Within RPBE, a (110)-oriented alpha-Ta surface (d_slab = 11.6 Å) (remark: doubtful: it includes the strain energy of another functional's geometry) is found to have a surface energy of 2.3 J/m2. Experiment gives Ta (Im-3m) a mean surface energy of 2.5 J/m² (at the melting point).
Within GGA-PBE, a (100)-oriented orthorhombic SnHfO4 surface in Cmmm (d_slab = 13.4 Å) is found to have a surface energy of 0.9 J/m2.
Within vdW-DF, a (100)-oriented monoclinic MgSiO3 surface in C2/m (d_slab = 18.5 Å) (remark: doubtful: it includes the strain energy of another functional's geometry) is found to have a surface energy of 0.4 J/m2.
The (001) surface of orthorhombic PtSi in Pnma (9.0 Å film) was studied in PET-OMAD-S (machine-learned potential), where its surface energy equals 1.7 J/m2.
The (110) surface of Si3Ge2C3 in Fmm2 (9.5 Å film) was studied in vdW-DF-cx (remark: doubtful: it includes the strain energy of another functional's geometry), where its surface energy equals 1.9 J/m2.
a (111)-oriented fluorite-type CoSi2 surface (d_slab = 15.5 Å) was studied in DFT-LDA (remark: doubtful: it includes the strain energy of another functional's geometry), where its surface energy equals 1.8 J/m2.
a (110)-oriented CsCl-type AlFe surface (d_slab = 4.1 Å) was studied in GGA-PBE, where its surface energy equals 1.8 J/m2.
Within PET-OMat-S (machine-learned potential), the (110) surface of Cs2PdPt2Se4 in Fmmm (8.6 Å film) is found to have a surface energy of 0.6 J/m2.